Simulation summary

Task: estimate the PBEsol+D3(BJ) result for CaS2C2O6F6 in R-3 (remark: doubtful).
Answer: directionally averaged hole effective mass (harmonic mean) 5.091 m0

Q: What does rev-vdW-DF2 give for B1 indium phosphide?
A: The near-Fermi-level density of states (DOS, window half-width ≈ 0.2 eV) is 0.563 states/eV per atom and the mean magnitude of the group velocity on the Fermi surface is 7.285 10⁵ m/s.

Q: What does PBEsol0 give for KLuO2 in P63/mmc (at 10 GPa)?
A: The calculated band gap is 6.32 eV.

Q: What does M11 give for ScGe₂SbTe₅ in P3m1 ((0001) plane strained biaxially by -2%)?
A: The calculated smallest direct gap is 3.757 eV.

Q: What does DFT-PBEsol give for Li5Si in P-62m?
A: The formation enthalpy is -0.16 eV atom⁻¹.

Q: What does PET-OMAD-S (machine-learned potential) give for Al2STe2 in Imm2 (remark: without LO-TO splitting)?
A: The ω_max(Γ) is 458 cm-1.

Q: What does optB88-vdW give for MgNb₂Pt₄Zn in R3̄m?
A: The calculated band gap is 0.00 eV.

Q: What does DFT (LDA) give for Ir₃Ge in Fm3̄m?
A: The near-Fermi-level density of states (DOS, window half-width ≈ 0.2 eV) is 1.452 states/eV per atom and the mean magnitude of the group velocity on the Fermi surface is 2.448 10⁵ m/s.

Task: estimate the AM05 result for AgSO4 in I-4 (remark: doubtful: a missing or small moment may come from starting with too little spin, or none).
Answer: calculated band gap 0.00 eV

Task: estimate the DFT-HSE06 result for In₄CuO₇ in C2/m (at the lattice parameters of Y₄CuO₇).
Answer: calculated band gap 0.00 eV

Task: estimate the PET-MAD-S 1.6 (machine-learned potential) result for ZnHfN₂ in I4₁/amd (remark: without LO-TO splitting).
Answer: ω_max(Γ) 570 cm-1

Q: What does DFT-r2SCAN give for Pt5Ni4 in C2/m?
A: The calculated band gap is 0.00 eV.

Q: What does vdW-DF2 give for In4Al2P3Sb2As in R3 (-1.5% biaxial strain in the (10-10) plane)?
A: The mean atomic volume is 29.5 Å^3/atom.

Q: What does MACE-MPA-0 (machine-learned potential) give for Ta₈Ru₃Cu in P4/mmm?
A: The bulk modulus K is 240 GPa.

Q: What does HSE06+D3(BJ) give for SnPt2S3Se3 in P3m1?
A: The calculated band gap is 1.06 eV.

Task: estimate the SCAN0 result for BeAg₂SiTe₄ in I4̄2m.
Answer: mean atomic volume 27.6 Å^3/atom

Task: estimate the DFT (LDA) result for Ga₆SeTe₈ in P3m1.
Answer: near-Fermi-level density of states (DOS, window half-width ≈ 0.4 eV) 0.450 states/eV per atom

Q: What does rVV10 give for SiCl₂F₃I in Cmce (at 0.5 GPa)?
A: The electron band mass is 1.29 m0.

Q: What does DFT-r2SCAN give for Y₄AsP₂Se in P2/m?
A: The near-Fermi-level density of states (DOS, window half-width ≈ 0.2 eV) is 0.208 states/eV per atom, the Voigt–Reuss–Hill shear modulus is 60.99 GPa, the modulus of elasticity (Hill average) is 148.4 GPa, the polycrystalline Poisson's ratio ν (Hill average) is 0.216, the polycrystalline P-wave velocity is 5.785 km s⁻¹ and the vt (polycrystal) is 3.481 km s⁻¹.

Task: estimate the DFT-HSE06 result for Co8Mn3AlGa4 in Pm-3m.
Answer: calculated band gap 0.00 eV

Task: estimate the DFT (LDA) result for YAu₂SnAl in P4/nmm (at the lattice parameters of YAu₂GaAl) (remark: doubtful).
Answer: near-Fermi-level density of states (DOS, window half-width ≈ 0.2 eV) 0.284 states/eV per atom

Task: estimate the HSE06+D3(BJ) result for C₈H₅NiS₅ in P2₁ (at 3 GPa).
Answer: maximum atom-resolved spin moment 0.508 μB

Task: estimate the DFT-r2SCAN result for Sc₄Fe in I4/m.
Answer: mean atomic volume 21.0 Å^3/atom

Task: estimate the r²SCAN+D3(BJ) result for C₁₄H₁₂N₂O₄ in P1̄ (at 1.5 GPa).
Answer: softest optical mode frequency at q = 0 (negative if unstable) 68.38 cm-1

Task: estimate the GW (G₀W₀@HSE06) result for Cd₃ZnSe₄ in P4̄3m (at the lattice parameters of Cd₃ZnS₄).
Answer: calculated band gap 2.37 eV

Q: What does DFT-HSE06 give for Na4Y2ScInS8 in C2/m (+3% biaxial strain in the (100) plane)?
A: The calculated band gap is 2.14 eV.

Q: What does DFT-PBEsol give for Ni₃Pt₄Cu in P4/mmm?
A: The near-Fermi-level density of states (DOS, window half-width ≈ 0.2 eV) is 1.353 states/eV per atom, the near-EF spin polarization is -42.28 %, the Voigt–Reuss–Hill shear modulus is 96.14 GPa, the modulus of elasticity (Hill average) is 255.1 GPa, the second-order elastic constant C11 is 399.2 GPa and the second-order elastic constant C12 is 158.3 GPa.

Task: estimate the DFT (LDA) result for NiLi₈ in I4/mmm (remark: doubtful: it includes the strain energy of another functional's geometry).
Answer: formation enthalpy 0.07 eV atom⁻¹

Q: What does PET-MAD-S 1.6 (machine-learned potential) give for BeCu₂SiTeSe₃ in P1 (remark: without LO-TO splitting)?
A: The ω_max(Γ) is 464 cm-1.

Q: What does PET-OMat-S (machine-learned potential) give for Mn₃Ni₅ in R3̄m (at 2.5 GPa)?
A: The mean atomic volume is 10.6 Å^3/atom.

Task: estimate the DFT-HSE06 result for Ti₂MoCu in Fm3̄m.
Answer: calculated band gap 0.00 eV

Task: estimate the RPA@r²SCAN result for B4P2BiSb in P3m1.
Answer: formation enthalpy 0.21 eV atom⁻¹